Computed values

According to transition-state theory on rev-vdW-DF2//r2SCAN+rVV10 (no better than guessing on published processes), the initial uptake of methoxo(methyl)bis(methylcyclopentadienyl)hafnium with no inhibitor on quarter-monolayer hcp-hollow O on Ru(0001) in a 2×2 arrangement versus amorphous SiO$_2$ with 4.1 surface OH per nm² (under 10 Pa of precursor) (remark: this method missed its lab check on sticking probabilities; first steps on ideal surfaces, not a film's selectivity; one patch of a glass that a learned potential made; the limits are for a further step that takes 1 s or no time; the reference surface relaxed to a lower form; the slab has a lower form; this approach missed its lab check on selectivity) has a lower limit of log10 of the uptake rate on O-covered Ru over that on SiO$_2$ at 350 °C of 0.6 and an upper limit of the decadic logarithm of the O-covered Ru/SiO$_2$ uptake rate ratio at 350 °C of 1.9.